Computed values

Calculations on Sr4La4Al6HfWO24 (C2/m, monoclinic) with HSE06 (remark: with a line 91% as strong at 824 cm⁻¹) yield an ω of the strongest Raman mode in HSE06 of 935 cm⁻¹. Calculations on gadolinium aluminate perovskite (Pnma, orthorhombic) with HSE06 (remark: with a line 89% as strong at 240 cm⁻¹) yield an ω of the strongest Raman mode in HSE06 of 323 cm⁻¹.